Compound	Symmetry	System	Method	Remark	Result
β-Si3N4	-	substitutional arsenic impurity at the silicon site, charge -1, atom: N with 2 Si at 1.62 Å, 1.8 Å from the defect	r2SCAN ΔSCF	such values missed their lab check	N 1s XPS chemical shift vs. the equivalent site in the defect-free crystal -3.08 eV; N 1s core-level binding energy shift relative to the average over N sites in the perfect crystal -3.38 eV; N 1s initial-state CLS vs. the equivalent site in defect-free bulk -2.91 eV; ΔE_B(N 1s) due to final-state effects (vs. the same site in the pristine host) -0.17 eV
Si2N2O/Si(001) interface	-	N atom (bonded to 2 Si at 1.63 to 1.64 Å with an angle of 153°; 0.0 Å from the defect's centre; 4.5 Å into the amorphous Si2N2O from the interface) at an N dangling bond (backed by two Si) (charge -1; 4.5 Å into the amorphous Si2N2O from the interface) in a stack	HSE06 ΔSCF	atoms' shifts narrowly missed their lab check; one small model of the interface	defect-induced shift in the N 1s binding energy of the same atom -3.31 eV
AlN	-	substitutional rhenium impurity at the aluminum site, charge 0, atom: N with 3 Al at 1.87 to 1.88 Å and 1 Re at 2.01 Å, 2.0 Å from the defect	r2SCAN ΔSCF	such values missed their lab check	N 1s BE shift vs. pristine crystal 0.07 eV; initial-state component of the nitrogen 1s XPS chemical shift, referenced to the defect-free host 0.40 eV; screening contribution to the N 1s binding-energy shift with respect to the pristine crystal -0.33 eV
amorphous InGaZnO4 surface at a coverage of 6.9 OH per nm²	-	N atom (in C6H18N3Ti; bonded to 2 C and Ti; one of 2 alike) of the adsorbed product of the step O-H* + Ti(NMe2)4 → O-Ti(NMe2)3* + HNMe2, surface coverage 0.86 nm⁻²	r2SCAN ΔSCF on r2SCAN+rVV10 geometries	not checked against measurements; one small patch, and a learned potential made the glass; the surface is metastable, as it has a lower form; the product may have lower forms	N 1s core-electron binding energy shift ΔCEBE relative to N with 2 C and Ti as bonded neighbours in Ti(NMe2)4 vapour -0.73 eV; initial-state part of the N 1s shift (relative to N bonded to 2 C and Ti in gaseous Ti(NMe2)4) 0.22 eV; final-state (screening) part of the N 1s shift (relative to N bonded to 2 C and Ti in gaseous Ti(NMe2)4) -0.95 eV
2×1-reconstructed Si(100) slab with both atoms of every dimer singly H-terminated	-	N atom (in N2, which has no bond to the surface; bonded to N; one of 2 alike) of reacted N2O (split into N2 (with no bond to the surface) and O (on Si)), surface coverage 0.85 nm⁻²	r2SCAN ΔSCF on r2SCAN+rVV10 geometries	not checked against measurements; other products may be lower; less sure, as electrons probably drifted into a level that the hole pulls down; a charge-transfer final state, so the main line may lie higher	N 1s binding energy shift relative to N bonded to N in gas-phase N2O -2.58 eV; final-state contribution to the N 1s core-level shift relative to N bonded to N in gas-phase N2O -2.69 eV
SiO2(0001) (α-quartz, 9.7 geminal silanols/nm²)	-	N atom (in C12H33N4Zr; bonded to 2 C and Zr; one of 3 alike) of reacted Zr(NEtMe)4 (turned into C12H33N4Zr (with H from the slab, on O)), surface coverage 0.70 nm⁻²	HSE06 ΔSCF on r2SCAN+rVV10 geometries	not checked against measurements; other products may be lower	N 1s core-level shift (CLS) referenced to N bonded to 2 C and Zr in a free Zr(NMeEt)4 molecule -0.01 eV
amorphous HfO2 surface at a coverage of 6.7 OH per nm²	-	N atom (in C8H25N4Sn; bonded to H, 2 C and Sn; donating an H bond to O) of reacted Sn(NMe2)4 (turned into C8H25N4Sn (with H from the slab, on Hf and O)), surface coverage 0.84 nm⁻²	HSE06 ΔSCF on r2SCAN+rVV10 geometries	not checked against measurements; one small patch, and a learned potential made the glass; other products may be lower	N 1s core-level shift relative to N bonded to 2 C and Sn in gas-phase Sn(NMe2)4 1.09 eV
Ru(0001), with a quarter layer of O in hcp hollows (2×2)	-	N atom (bonded to 2 C and Hf; one of 2 alike) of intact adsorbed Hf(NMe2)4, coverage 0.99 per nm²	PBEsol ΔSCF on r2SCAN+rVV10 geometries	not checked against measurements	chemical shift of the nitrogen 1s binding energy relative to N with 2 C and one Hf as neighbours in TDMAH vapour, with the surface's pre-adsorption work function added -0.07 eV
wurtzite GaN	P63mc	P on N's site next to a vacancy of N, charge +1, atom: N with 4 Ga at 1.91 to 1.99 Å, 3.2 Å from the defect	PBEsol ΔSCF on r2SCAN geometries	such values missed their lab check	N 1s BE shift vs. pristine crystal 0.56 eV
alpha-Al2O3	R-3c	substitutional nitrogen impurity at the oxygen site neighboring a substitutional germanium impurity at the aluminum site, charge 0, atom: N with 1 Ge at 1.79 Å and 3 Al at 1.85 to 1.93 Å, part of the defect	r2SCAN ΔSCF	such values missed their lab check	ΔE_B(N 1s) relative to N_O (q = -1) 1.50 eV; initial-state N 1s binding-energy shift with respect to the N_O defect with charge -1 1.73 eV; final-state screening term in ΔE_B(N 1s) relative to N_O(q = -1) -0.23 eV